We ran DFT-HSE06 on rhombohedral Ta2W4Ti (R-3m) and found that its compression modulus is 255 GPa.

We ran PET-OMat-S (machine-learned potential) on rhombohedral Al4BAs3Sb2 (R3m) and found that its compression modulus is 60 GPa.